{"compound": "reaction 2 MoOCl4(g) + 2 SiH4(g) → MoSi2(s) + MoO2Cl2(g) + 3 Cl2(g) + 4 H2(g)", "method": "ωB97M(2) with measured sublimation enthalpies and rev-vdW-DF2's formation energy of the solid", "remark": "the same calculation in ωB97M-V missed its lab check", "reaction enthalpy at 298 K [eV]": 3.60}
{"compound": "WF6(g) + 3 H2(g) → W(s) + 6 HF(g)", "method": "CCSD(T) with measured sublimation enthalpies", "reaction enthalpy at 298 K [eV]": 1.75}